Computed values

## ZrC [Fm-3m, cubic], same cell size and shape as TaC
PET-OMAD-S (machine-learned potential) results
bulk modulus B: 416 GPa
observed: unstrained ZrC (rock salt, Fm-3m): bulk modulus 223.1 GPa (single crystal, from stiffness constants)

## Hf2Sn3O10 [Cmmm]
MACE-MPA-0 (machine-learned potential) results
bulk modulus B: 183 GPa

## TaPtNi2Si4 [Pm, monoclinic]
PET-OMat-S (machine-learned potential) results
bulk modulus B: 163 GPa

## PtCdS2 [P4/mmm, tetragonal]
GGA-PBEsol results
bulk modulus B: 122 GPa

## ZrSi [Fm-3m, cubic]
r²SCAN results
bulk modulus B: 116 GPa

## HfSiC2 [P63mc]
SevenNet-0 (machine-learned potential) results
bulk modulus B: 191 GPa

## TiPdNi2Si4 [Pm, monoclinic]
PET-OMat-S (machine-learned potential) results
bulk modulus B: 137 GPa

## GaAlB2N4 [P3m1]
PET-MAD-S 1.6 (machine-learned potential) results
bulk modulus B: 260 GPa

## zinc-blende GaP [F-43m]
MACE-MPA-0 (machine-learned potential) results
bulk modulus B: 80 GPa
observed: bulk modulus 88.7 GPa (zincblende)

## Zr5CN4 [R-3m, rhombohedral]
PET-OMat-S (machine-learned potential) results
bulk modulus B: 232 GPa

## CoCuInAl [P4mm, tetragonal]
PET-OMat-S (machine-learned potential) results
bulk modulus B: 113 GPa

## NbNBr [Cmmm]
PET-OMat-S (machine-learned potential) results
bulk modulus B: 116 GPa

## CoZnO2 [P1]
CHGNet 0.3.0 (machine-learned potential) results
bulk modulus B: 97 GPa

## MgCd3 [P-6m2, hexagonal]
PET-OMat-S (machine-learned potential) results
bulk modulus B: 38 GPa
observed: MgCd3 (P63/mmc): bulk modulus 40.1 GPa (Voigt average from measured stiffnesses)

## WFeCo2P2 [Pmc21, orthorhombic]
MACE-MPA-0 (machine-learned potential) results
bulk modulus B: 215 GPa

## InB3Sb4 [P-43m, cubic]
vdW-DF-cx results
bulk modulus B: 78 GPa

## cubic HfO2
GGA-PBEsol results
bulk modulus B: 272 GPa
observed: HfO2 (PbCl2 type, Pnma): bulk modulus 340 GPa

## Fe4CoPtNi2 [P4mm, tetragonal]
EAM (force field) results
remark: doubtful: it relaxed to a cell whose proportions differ from the given one's by over 8%
bulk modulus B: 173 GPa

## TlIn2P3 [I-4m2, tetragonal]
LDA results
bulk modulus B: 66 GPa

## Zr4Cu4HgGe [Cmmm]
SevenNet-0 (machine-learned potential) results
bulk modulus B: 136 GPa

## HfCoNiSi2 [I-4m2, tetragonal]
PET-OMat-S (machine-learned potential) results
bulk modulus B: 179 GPa

## CuInSn [Cm, monoclinic]
SevenNet-l3i5 (machine-learned potential) results
remark: doubtful
bulk modulus B: 54 GPa

## half-Heusler YPdBi
revPBE results
bulk modulus B: 74 GPa

## In4PNSb2 [Pmm2, orthorhombic]
PET-OMat-S (machine-learned potential) results
bulk modulus B: 52 GPa

## GaPO4 [I-4, tetragonal]
GGA-PBE results
bulk modulus B: 26 GPa

## TaVN2 [Pmm2, orthorhombic]
PET-MAD-S 1.6 (machine-learned potential) results
bulk modulus B: 294 GPa

## CaPd2PAs [P4mm, tetragonal]
SevenNet-l3i5 (machine-learned potential) results
bulk modulus B: 99 GPa

## CoSn [Pm-3m, cubic]
r²SCAN results
bulk modulus B: 134 GPa

## Ru4GeP [P4mm, tetragonal]
PET-OMat-S (machine-learned potential) results
bulk modulus B: 225 GPa

## CdSnSSe [R3m, rhombohedral]
SevenNet-l3i5 (machine-learned potential) results
bulk modulus B: 52 GPa

## FeSi-type RuSi
PET-OMat-S (machine-learned potential) results
bulk modulus B: 192 GPa

## RbSnI3 [Pm-3m]
RPBE results
bulk modulus B: 13 GPa